{"compound": "tetragonal NiLa₂O₄", "space_group": "I4/mmm, tetragonal", "method": "revTPSS", "average DOS within approximately ±0.2 eV of the Fermi level [states/eV per atom]": 0.216, "spin polarization near EF [%]": -60.78, "highest spin magnetic moment among all atomic sites [Bohr magnetons]": 1.356, "measured": "NiLa2O4 (phase not stated): ordered moment 1.68 μB (for Ni, neutron diffraction)"}
{"compound": "hexagonal chromium(II) sulfide", "space_group": "P6₃/mmc, hexagonal", "method": "r2SCAN meta-GGA", "remark": "not the ground state", "average electron speed at the Fermi level [10⁵ m/s]": 2.844, "spin polarization near EF [%]": 77.37, "highest spin magnetic moment among all atomic sites [Bohr magnetons]": 3.519, "measured": "CrS (C2/c): ordered moment 3.4 μB (for Cr, 77 K)"}